According to r²SCAN, an O atom (bonded to 2 Ga and 1 Zn; 3.94 Å from the defect) at an O vacancy (charge +2; the missing O was bonded to 1 Ga and 3 Zn; nearest metals Zn at 2.3 Å, Zn at 2.8 Å, Zn at 3.3 Å, Zn at 3.3 Å and Zn at 3.6 Å) in amorphous Ga-Zn-O with Ga:Zn = 1:2 (remark: not checked against measurements; a learned potential made the glass; includes a lasting rearrangement of the glass; without the cell's charged background, about 0.2 eV higher per unit of positive charge; with the core hole its sign may differ) has an initial-state ΔBE(O 1s) vs. the O mean in the defect-free film of 0.13 eV and a change in the atom's initial-state O 1s binding energy on introducing the defect of -0.12 eV.

According to r²SCAN+rVV10//rev-vdW-DF2, the decomposition CH2CH* → CH2* + CH* on MoSi2(110) (tetragonal, Mo/Si-terminated) (remark: not checked against measurements) has a reaction energy with each species adsorbed separately of -0.96 eV.

At the rev-vdW-DF2 level, AlI2 adsorbed on the (100) facet of NiAl with Al as the terminating layer (remark: an adsorbate has partly split; some starts fell apart, so it may be short-lived) shows a shortest Al(adsorbate)–Al(surface) bond length of 2.52 Å, a shortest I–Al bond length between adsorbate and surface of 2.69 Å and a longest intra-adsorbate Al-I bond length of 3.07 Å.

At the harmonic transition-state theory on rev-vdW-DF2 level, the reaction SiH2Cl2* → SiH2Cl* + Cl* on Ru/Si-terminated CsCl-type RuSi(110) precovered with 6.2 CO per nm² (0.97 nm² cell) (remark: this method missed its lab check on clean surfaces' barriers; the surface itself rearranges) shows a log10 k_b (s⁻¹ per site, unit coverages) at 300 °C of 4.8.

At the harmonic transition-state theory on r²SCAN+rVV10//rev-vdW-DF2 level, the reaction MoCp2Cl2* → MoCp2Cl* + Cl* on Mo(110) (remark: the same calculation in rev-vdW-DF2 missed its lab check on barriers; an adsorbate's ring lies on the surface, and has nearly left its metal; it probably has a faster way to split; further bonds break past the saddle) shows a log10 k_b (s⁻¹ per site, unit coverages) at 300 °C of -19.8.

According to rev-vdW-DF2, a 3-layer stack of α-In2Se3-type Ga2Se3 (fourfold side up) in AcBbA BaCcB CbAaC stacking (sites lettered from the bottom, anions in capitals) (remark: not checked against measurements) has a lattice constant (fixed at the monolayer value) of 3.808 Å.

At the r²SCAN+rVV10 on rescaled r²SCAN geometries level, O at an interstitial site (O_{i}) in niobium diboride (NbB2) (No. 191) (under 1 bar each of H2O and H2, if no compound forms) (remark: not checked against measurements; the real crystal is probably full of vacancies, unlike this ideal one) shows a log10 of the oxygen solubility (atoms per host atom) at 100 °C of -55.3, a log10 of the oxygen solubility (atoms per host atom) at 400 °C of -31.6 and a log10 of the oxygen solubility (atoms per host atom) at 800 °C of -20.5.

At the r²SCAN level, an O atom (bonded to 1 In and 3 Zn at 1.94 to 2.24 Å) in amorphous In-Zn oxide (In:Zn = 1:2) (defect-free, quenched sample 5) (remark: such values missed their lab check; a learned potential made the glass) shows an oxygen-17 quadrupolar coupling C_Q of -1.49 MHz and a quadrupolar asymmetry of 0.76.

According to transition-state theory on PBEsol with r²SCAN+rVV10's prefactor, a single Au adatom on 1L-MoSe2 (remark: the same calculation in r2SCAN+rVV10 missed its lab check on barriers; the search for paths was incomplete; only a scale, as the barrier is under 3 kT) has a surface-diffusion hop rate per path, lowest-barrier direction, 100 °C of 1.1e+10 s⁻¹, a surface-diffusion hop rate per path, lowest-barrier direction, 250 °C of 2.5e+10 s⁻¹ and a surface-diffusion hop rate per path, lowest-barrier direction, 400 °C of 4e+10 s⁻¹.

At the RPBE on r²SCAN geometries level, Pt diffusing by the vacancy mechanism in niobium carbide (NbC) (No. 225) (on C's site, paired with a vacancy of C) (remark: not checked against measurements; the ideal crystal is unstable in this method; activation energies built on it missed their lab check) shows a migration barrier in all three dimensions of 2.88 eV and a maximum saddle-point energy of the dopant-moving jumps, with the lowest dopant–vacancy pair as zero of 2.34 eV.

At the HSE06 on r²SCAN geometries level, an In atom (bonded to 5 O at 2.12 to 2.27 Å) in amorphous In-Ga-O with In:Ga = 3:1 (defect-free, quenched sample 6) (remark: such values missed their lab check, which had only other elements; a learned potential made the glass) shows an indium-115 quadrupolar coupling C_Q of -118 MHz.

According to PBEsol, a (40-43)-oriented surface of cobalt (Co) (No. 194) (unreconstructed, terrace ending in a close pair of planes, vicinal to (10-11), second lowest-energy edge termination in PBEsol, whose least coordinated atom is Co with 6 neighbours) (remark: not checked against measurements) has a surface energy per unit area of 3.02 J/m^2. When Co (Fm-3m) is measured, the mean surface energy is 1.95 J/m² (solid-vapour, near melting point).

According to r²SCAN on r²SCAN+rVV10 geometries, a surface O atom (bonded to 3 Hf, and to Zr of the adsorbate; 0.4 Å below the adsorbate-free surface's top heavy atom) beside intact adsorbed ZrCp(NMe2)3 on pristine monoclinic HfO2(-111) (coverage 0.76 per nm²) has a Bader charge on O in the ground state of -1.37 e and a Q_Bader of O (final state, incl. core-hole charge) of -0.83 e.

According to LAK ΔSCF on r²SCAN geometries, a Ta atom (bonded to 5 N at 2.05 to 2.18 Å; 2.2 Å from the defect's centre; in the electrode's outer plane) at an O vacancy (2.0 Å into the amorphous Al2O3 from the electrode's outer plane) in a stack of sandwich of non-crystalline Al2O3 between TaN(001) slabs (oxygen content raised by 4.8 atoms per nm²) (remark: atoms' shifts narrowly missed their lab check; one small model of the interface; the stack has a lower, rebuilt form; includes a wider rearrangement of the stack) has a Fermi-referenced Ta 4f binding energy of the solid minus the vacuum-referenced value for TaF5 gas of -11.25 eV and an E_B(Ta 4f) − mean E_B(Ta 4f, defect-free electrode interior) of 0.40 eV.

At the r²SCAN+rVV10 level, O3 on alpha-cristobalite SiO2(101) bearing 4.9 surface Cl per nm² (coverage 0.61 per nm², reacted: O3Cl (with Cl from the surface, on Si)) (remark: not checked against measurements; other products may be lower) shows a reactive adsorption energy from the gas (negative if exothermic) of -0.51 eV.

According to HSE06-D3(BJ)//r²SCAN+rVV10, the etch step CH2F2(g) → CH2F (on 1 Al and 1 O) + F (on 1 Al) (CH2F2 breaking its C-F bond) on clean alpha-Al2O3 (1-102) (1.22 nm² cell) (remark: not checked against measurements) has an activation energy from the adsorbed state of 1.61 eV, a transition-state energy relative to the separated reactants of 0.82 eV and a backward barrier of 2.68 eV.

According to r²SCAN, B on Ge's site next to a vacancy of Si in zinc-blende SiGe (F-43m) (an ordered alloy, charge -1, C3v symmetry, atom: the defect's B, with 3 Si as neighbours) (remark: the ground state's spin is unsure; a nearby empty level may soften the modes too much; another spin is lower in r2SCAN) has a largest principal self-force constant with all other atoms frozen of 15.6 eV/Å², an on-site force constant along the intermediate principal axis (all other atoms fixed) of 15.4 eV/Å² and a lowest eigenvalue of the single-atom Hessian (all other atoms frozen) of 4.77 eV/Å².

According to r²SCAN+rVV10, the band of the C-H stretch of CH bonded to two C and three W (one mode per cell) at the reacting site after the step RuCp2 → Ru(C5H5)* + C5H5* on bare W(110) surface (1.1 nm² cell) (remark: not checked against measurements; the product may have lower forms) has an integrated IR absorption intensity per cell, polarised along the surface normal of 0.3 km/mol.

According to PBEsol ΔSCF on r²SCAN+rVV10 geometries, a Si atom (in Cl4Si2; bonded to 3 Cl and Si, and to N of the surface) of reacted Si2Cl6 (split into Cl4Si2 (on N and Si) and 2 × Cl (on Si)) on bare (0001) face of beta-Si3N4 (coverage 0.67 per nm²) (remark: not checked against measurements; the surface is metastable, as it has a lower form; other products may be lower) has a Si 2p3/2 binding energy shift relative to Si bonded to 3 Cl and Si in gas-phase Si2Cl6 of -0.72 eV.

According to r²SCAN, Si on Hf's site next to a vacancy of Hf in HfSiO4 (I41/amd) (charge -4, C2 symmetry, local vibrational mode: the 2nd highest of 3 found about its light atoms, in a phonon gap) (remark: its lab check passed, but had no case like this) has a ²⁸Si→³⁰Si isotope shift of the harmonic frequency for the defect's Si atom of -6.5 cm-1.

According to r²SCAN, a Zn atom (bonded to 4 O at 1.92 to 2.00 Å) in amorphous Ga-Zn-O with Ga:Zn = 5:1 (defect-free, quenched sample 5) (remark: such values missed their lab check; a learned potential made the glass; the sign means little, as η is near 1) has a ⁶⁷Zn NMR quadrupolar coupling parameter C_Q of -13.0 MHz and a quadrupolar asymmetry of 0.97.

According to r²SCAN, an O atom (bonded to 1 In and 3 Zn at 1.93 to 2.15 Å) in amorphous In-Zn oxide (In:Zn = 2:1) (defect-free, quenched sample 3) (remark: such values missed their lab check; a learned potential made the glass) has an oxygen-17 quadrupolar coupling C_Q of -1.49 MHz and a quadrupolar asymmetry of 0.22.

According to HSE06 on r²SCAN geometries, a Ga atom (bonded to 4 O; 3.67 Å from the defect) at an O vacancy holding one H (charge -1; as H on metal; the missing O was bonded to 1 In, 1 Ga and 1 Zn; nearest metals Ga at 1.6 Å, Zn at 1.7 Å, In at 2.5 Å, Zn at 3.2 Å and Ga at 3.2 Å) in amorphous InGaZnO_x (In/Ga/Zn molar ratio 1/2/1) (remark: such values missed their lab check; a learned potential made the glass; metals trap two of the electrons, and in HSE06 such forms are almost never as stable as charge +1) has a C_Q(⁷¹Ga) of -22.4 MHz.

According to r²SCAN, a Zn atom (bonded to 3 O and 1 H; to 4 O without the defect; 1.78 Å from the defect) at an O vacancy with one H 2.2 Å away (charge -1; as H on metal; the missing O was bonded to 2 In and 1 Zn; the metals nearest to the vacant site are In at 1.6 Å, In at 1.8 Å, Zn at 2.3 Å, In at 3.2 Å and In at 3.3 Å) in amorphous In-Zn-O with In:Zn = 1:1 (remark: not checked against measurements; a learned potential made the glass; the structure isn't a minimum in HSE06; it may ionize in a larger cell; metals trap two of the electrons, and in HSE06 such forms are almost never as stable as charge +1; without the cell's charged background, about 0.2 eV higher per unit of positive charge; with the core hole its sign may differ) has an initial-state ΔBE(Zn 1s) vs. the Zn mean in the defect-free film of 0.01 eV and a change in the atom's initial-state Zn 1s binding energy on introducing the defect of 0.15 eV.